wurtzite AlN alloyed with Mg and Ta at 8.33% and 4.17% of the cation sites, respectively, no applied stress, one SQS realization with cell contents Al₄₂Mg₄Ta₂N₄₈, uniformly poled (one domain) by PBEsol (remark: not checked against measurements) → elastic constant C11 344 GPa, elastic constant C12 133 GPa, elastic constant C13 112 GPa, elastic constant C33 299 GPa, elastic constant C44 103 GPa
wurtzite Al₀.₇₅Sc₀.₂₅N with substitutional Zn on 12.5% of cations, charge-compensated by N vacancies on 4.17% of the N sublattice, no applied stress, one SQS realization with cell contents Al₃₀Sc₁₂Zn₆N₄₆, uniformly poled (one domain) by r2SCAN+rVV10 (remark: not checked against measurements) → elastic constant C11 273 GPa, elastic constant C12 134 GPa, elastic constant C13 113 GPa, elastic constant C33 200 GPa, elastic constant C44 91 GPa
polar orthorhombic (Pca21) HfO2 with Ca on 3.12% of the cation sites and compensating vacancies on 1.56% of the O sites, (111) film at +3% biaxial strain, one quasi-random Hf31CaO63 cell, single domain, axis 1 the long one and 3 along the polarization as counted from fluorite by LDA (remark: not checked against measurements) → elastic constant C11 295 GPa, elastic constant C22 383 GPa, elastic constant C33 386 GPa, elastic constant C23 120 GPa, elastic constant C13 87 GPa, elastic constant C12 115 GPa
ZrO₂ (polar orthorhombic, Pca2_1) co-doped with La on 6.25% and Ge on 3.12% of cation sites, with charge-compensating vacancies on 1.56% of the O sublattice, 0 GPa, Zr₂₉La₂GeO₆₃ quasirandom supercell, single configuration, single domain, 1-axis on the long axis, 3-axis on the polarization vector as defined from cubic fluorite by HSE06 (remark: not checked against measurements; the polar phase is strongly distorted) → elastic constant C11 308 GPa, elastic constant C22 370 GPa, elastic constant C33 373 GPa, elastic constant C23 124 GPa, elastic constant C13 101 GPa, elastic constant C12 119 GPa
Hf₀.₅Zr₀.₅O₂:Ca (Pca2₁, 3.12% cation-site substitution, 1.56% of O sites vacant for charge balance), biaxially strained (+2%) (001) film, one Zr₁₆Hf₁₅CaO₆₃ special quasi-random supercell, monodomain state, direction 1 the long axis and direction 3 the polar axis, with P measured from fluorite by PBEsol (remark: not checked against measurements) → elastic constant C11 256 GPa, elastic constant C22 346 GPa, elastic constant C33 336 GPa, elastic constant C23 107 GPa, elastic constant C13 79 GPa, elastic constant C12 81 GPa
polar orthorhombic (Pca21) HfO2 with Sc on 6.25% of the cation sites and compensating vacancies on 1.56% of the O sites, (001) film at +3% biaxial strain, one quasi-random Hf30Sc2O63 cell, single domain, axis 1 the long one and 3 along the polarization as counted from fluorite by r2SCAN+rVV10 (remark: not checked against measurements) → elastic constant C11 161 GPa, elastic constant C22 348 GPa, elastic constant C33 343 GPa, elastic constant C23 97 GPa, elastic constant C13 41 GPa, elastic constant C12 29 GPa
wurtzite Al0.75Sc0.25N with Ca on 2.08% of the cation sites and Si on 2.08% of the cation sites, stress-free, one quasi-random Al34Sc12SiCaN48 cell, single domain by LDA (remark: not checked against measurements) → elastic constant C11 318 GPa, elastic constant C12 151 GPa, elastic constant C13 135 GPa, elastic constant C33 234 GPa, elastic constant C44 98 GPa
wurtzite AlN alloyed with Mg and Si at 16.7% and 16.7% of the cation sites, respectively, (0001) film, biaxial strain ε = -2%, one Al₃₂Mg₈Si₈N₄₈ quasirandom cell, no domain walls by r2SCAN (remark: not checked against measurements) → elastic constant C11 412 GPa, elastic constant C12 160 GPa, elastic constant C13 106 GPa, elastic constant C33 400 GPa, elastic constant C44 106 GPa
wurtzite ZnO doped with Y (8.33% of cation sites), charge-compensated by cation vacancies (4.17% of cation sites), no applied stress, one SQS realization with cell contents Zn₄₂Y₄O₄₈, uniformly poled (one domain) by LDA (remark: not checked against measurements) → elastic constant C11 155 GPa, elastic constant C12 99 GPa, elastic constant C13 94 GPa, elastic constant C33 195 GPa, elastic constant C44 34 GPa
wurtzite AlN with Be on 4.17% of the cation sites and Zr on 4.17% of the cation sites, stress-free, one quasi-random Al44Be2Zr2N48 cell, single domain by r2SCAN (remark: not checked against measurements) → elastic constant C11 384 GPa, elastic constant C12 137 GPa, elastic constant C13 112 GPa, elastic constant C33 352 GPa, elastic constant C44 117 GPa
wurtzite Al0.75Sc0.25N with Ca on 2.08% of the cation sites and Zr on 2.08% of the cation sites, stress-free, one quasi-random Al34Sc12ZrCaN48 cell, single domain by PBEsol (remark: not checked against measurements) → elastic constant C11 298 GPa, elastic constant C12 143 GPa, elastic constant C13 127 GPa, elastic constant C33 217 GPa, elastic constant C44 94 GPa
HfO₂:Ca (Pca2₁, 6.25% cation-site substitution, 3.12% of O sites vacant for charge balance), biaxially strained (0%) (111) film, one Hf₃₀Ca₂O₆₂ special quasi-random supercell, monodomain state, direction 1 the long axis and direction 3 the polar axis, with P measured from fluorite by r2SCAN+rVV10 (remark: not checked against measurements) → elastic constant C11 373 GPa, elastic constant C22 380 GPa, elastic constant C33 385 GPa, elastic constant C23 128 GPa, elastic constant C13 118 GPa, elastic constant C12 148 GPa